Computed values

formula  space group  case  lab value  functional  remark  result
Nd3S4  I-43d  -  formation enthalpy = -388 kcal/mol (298 K)  DFT (r2SCAN)  -  energy of formation -2.3 eV/atom
TaNbS4  Pm  -  -  r²SCAN+rVV10  -  layer electron affinity 5.96 eV; layer thickness between outermost nuclei 3.14 Å; layer strain when freed 0.0 %; layer spacing in the crystal 6.15 Å; shortest contact between layers 3.58 Å
PtAgTeO6(001) surface  C2/c, no. 15  top layer half a layer of Ag, then 3 O  -  DFT (r2SCAN)  -  moment within spheres of topmost atoms (Ag) 0.00 μB
HfNb3O6  R-3  (10-11) surface, ending in O over O and HfNb  -  DFT (r2SCAN)  -  tensile surface stress averaged over directions -0.4 N/m
Ni2YbGe2(001) surface  I4/mmm, no. 139  top layer half a layer of Yb, then Ge  -  DFT (r2SCAN)  -  tensile surface stress averaged over directions 0.6 N/m
ZnTe  F-43m  N on Te's site next to P on Te's site  -  hybrid DFT (HSE06)  shallow levels aren't counted  lowest stable charge -2 e
Zn3GaAlSe6  R3  interstitial H, in the growth that favours it most  -  r²SCAN with HSE06 band edges  -  formation energy with Fermi level in mid gap 1.67 eV
Hf2CN4  P-3m1, no. 164  N monovacancy (V_N), site 2d, (x, y, z) = (1/3, 2/3, 0.61), μ_i set by the compound's decomposition phases  -  r²SCAN with HSE06 band edges  further charges may be stable  formation energy with Fermi level in mid gap 2.60 eV
FeSe2  Pa-3, no. 205  H interstitial (H_i), at the allowed chemical potentials that minimize its formation energy  -  r²SCAN with HSE06 band edges  -  formation energy with Fermi level in mid gap 1.11 eV
GaAl3N4  Pmn21  neutral N vacancy, site 4b at 0.24 0.66 0.38, N-rich  -  DFT (r2SCAN)  -  defect formation energy 5.8 eV
AlInAs2  R3m, no. 160  antisite Al on the In sublattice (Al_In), at the allowed chemical potentials that minimize its formation energy  -  r²SCAN+rVV10 with HSE06 band edges  -  formation energy with Fermi level in mid gap -0.10 eV
monoclinic HfO2  -  F interstitial adjacent to a substitutional Zr impurity at the Hf site (F_i–Zr_Hf)  -  DFT (r2SCAN)  the host may rearrange around Zr_Hf–F_i(0); Zr_Hf–F_i can rearrange into a lower defect; the host may rearrange around F_i(0); F_i can rearrange into a lower defect  binding energy (positive if they attract) (Zr_Hf(0) + F_i(0) → Zr_Hf–F_i(0)) 0.07 eV
Ba2Si5N8  Pmn21, no. 31  substitutional O impurity at the N site (O_N), 2a site at x = 0, y = 0.8, z = 0.84, growth conditions giving the lowest defect formation energy  -  r²SCAN with HSE06 band edges  -  formation energy with Fermi level in mid gap 0.31 eV
SnCu2BaSe4(010) surface  Ama2, no. 40  top layer Se, then 2 Ba, from the bulk band edges  -  hybrid DFT (HSE06)  -  electron affinity 2.5 eV
CuAs2O6(100) surface  C2/c, no. 15  top layer half a layer of Cu, then O, from the bulk band edges  -  hybrid DFT (HSE06)  -  ionization energy 7.8 eV
KGaH4  Pnma  interstitial H, in equilibrium with the phases into which the crystal would decompose  -  r²SCAN with HSE06 band edges  -  formation energy with Fermi level at valence band top (charge +1) -2.37 eV; formation energy with Fermi level at valence band top (charge 0) 1.15 eV; formation energy with Fermi level at valence band top (charge -1) 5.68 eV